Computed values

DFT-PBE run on tetragonal NbP (110) surface (I41md, tetragonal), film thickness 7.1 Å finished: mean distance to the nearest neighbour = 2.465 Å, distance between the film's outermost nuclei = 6.046 Å, shortest distance between two atoms = 2.391 Å
DFT-r2SCAN run on MgI2, neutral antisite Mg on the I sublattice (MgI) in a sheet, 36-atom supercell finished: net spin moment of the cell = 1 μB, largest spin moment on one atom = 0.249 μB
DFT-PBE run on MnBi2Te4, 2D form finished: electron affinity = 4.03 eV
DFT-PBEsol run on rhombohedral InAlSe3 (11-20) surface (R3c, rhombohedral), film thickness 6.6 Å finished: electron affinity = 4.92 eV
SCAN run on trigonal Cd2HgSeTe2 (11-20) surface (P3m1, trigonal), film thickness 9.0 Å finished: ionization energy = 5.47 eV
DFT-PBEsol run on monoclinic ZrVSe4 (Pc, monoclinic) finished: lattice constant a = 6.238 Å, lattice constant b = 6.322 Å, lattice constant c = 6.542 Å, density = 5.977 g/cm³, mean distance to the nearest neighbour = 2.521 Å, β of the conventional cell = 99.42 °
AM05 run on tetragonal Pb3SeTe2 (110) surface (I4/mmm, tetragonal), film thickness 6.3 Å (remark: doubtful: it includes the strain energy of another functional's geometry) finished: surface energy = 0.14 J/m2
DFT-r2SCAN run on trigonal Ca2AsCl (P3m1, trigonal), Se replacing Cl (SeCl), site fraction 1/9 finished: lattice constant a = 4.336 Å, lattice constant c = 7.374 Å, mean distance from the doped site to its 4 nearest neighbours = 2.871 Å, change in volume per atom = -0.075 %